| Compound | Symmetry | System | Functional | Result |
|---|---|---|---|---|
| TiPdSi | P6$_3$mc | - | PET-OMat-S (machine-learned potential) | incompressibility 143 GPa |
| CoCN2 | P63/mmc | - | PBEsol | density of states N(E) averaged over approximately E$_F$ ± 0.4 eV 0.463 states/eV per atom |
| ordered Hg$_{0.25}$Cd$_{0.75}$Se$_{0.75}$Te$_{0.25}$ | P3m1 | - | PBEsol | atomic volume 29.7 Å³ per atom |
| Pb3S2Se | Immm | - | PET-OMAD-S (machine-learned potential) | VRH shear modulus G 24.07 GPa; Young's modulus (Voigt–Reuss–Hill average) 62.51 GPa; Voigt-Reuss-Hill Poisson ratio ν$_{VRH}$ 0.298; polycrystalline longitudinal elastic wave velocity v$_l$ 3.246 km s⁻¹; shear sound speed (polycrystalline) 1.740 km s⁻¹; Debye characteristic temperature from elastic data 193.8 K |
| ordered Zr$_3$Mo$_{0.5}$W$_{1.5}$ | Amm2 | - | r2SCAN | density ρ 10.01 g/cm³; mean nearest-neighbour distance 2.834 Å; cell length a 4.791 Å; b 4.791 Å; c lattice constant 17.28 Å; average first-shell bond length around the Zr site 3.143 Å |
| CaSnS$_2$ | P4/mmm | (001) in-plane biaxial strain of +3% | r²SCAN+rVV10 | computed electronic band gap 0.00 eV |
| La3As2Se | Immm | - | PBEsol | atomic volume 28.1 Å³ per atom |
| MgZn5S2Se2Te2 | C2 | - | MACE-MPA-0 (machine-learned potential) | VRH shear modulus G 21.00 GPa; Young's modulus (Voigt–Reuss–Hill average) 55.27 GPa; maximum phonon frequency at Γ (simulation cell) 289.8 1/cm; alloy formation enthalpy from the Imm2 parent compounds Mg$_3$SSeTe and Zn$_3$SSeTe -8.008 meV per atom; Voigt-Reuss-Hill Poisson ratio ν$_{VRH}$ 0.316; polycrystalline longitudinal elastic wave velocity v$_l$ 4.128 km s⁻¹ |